{"formula": "Nb3TeI7", "sg": "P3m1, no. 156", "case": "vacancy on the iodine sublattice, 3d site at (0.5, 0.5, 0.22), in equilibrium with the decomposition phases", "xc": "r²SCAN+rVV10 with HSE06 band edges", "formation energy with Fermi level in mid gap [eV]": 1.07}
{"formula": "tricalcium aluminate", "sg": "I4/mmm, no. 139", "case": "aluminum on the calcium site, Wyckoff position 2a at (0, 0, 0), chemical potentials most favourable to the defect", "xc": "r²SCAN with HSE06 band edges", "formation energy with Fermi level in mid gap [eV]": 0.60}